Simulation summary

r²SCAN on HSE06 geometries run on antiferrodistortive SrTiO3, substitutional magnesium on the titanium site, -1 charge state, S = 1/2, symmetry close to C1 (remark: this charge is never the stable one; some of the distortion may be the host's own) finished: sum of Mg atomic spin populations = 0.00 electrons, sum of O atomic spin populations = 1.07 electrons, sum of Sr atomic spin populations = -0.01 electrons, sum of Ti atomic spin populations = -0.06 electrons
r²SCAN on HSE06 geometries run on diamond cubic Si (Fd-3m), Mg on Si's site, charge -1, spin 1/2, about C3v symmetry finished: sum of Mg atomic spin populations = 0.10 electrons, sum of Si atomic spin populations = 0.89 electrons
HSE06 run on β-Si3N4, substitutional magnesium on the silicon site, charge state 0, S = 1, approximately Cs symmetry finished: sum of Mg atomic spin populations = 0.00 electrons, sum of N atomic spin populations = 2.00 electrons, sum of Si atomic spin populations = 0.00 electrons
HSE06 run on B1 MgO, substitutional phosphorus on the oxygen site, q = +1, S = 1, approximate D_3d symmetry finished: sum of Mg atomic spin populations = 0.25 electrons, sum of O atomic spin populations = 0.58 electrons, sum of P atomic spin populations = 1.17 electrons
r²SCAN on HSE06 geometries run on monoclinic ZrO2 (No. 14), substitutional magnesium on the zirconium site, -1 charge state, S = 1/2, symmetry close to C1 (remark: this charge is never the stable one) finished: sum of Mg atomic spin populations = 0.00 electrons, sum of O atomic spin populations = 1.04 electrons, sum of Zr atomic spin populations = -0.04 electrons
HSE06 run on anatase TiO2 (No. 141), substitutional magnesium on the titanium site, charge state -1, total spin 1/2, approximate point group C2v (remark: this charge is never the stable one) finished: sum of Mg atomic spin populations = 0.00 electrons, sum of O atomic spin populations = 1.06 electrons, sum of Ti atomic spin populations = -0.06 electrons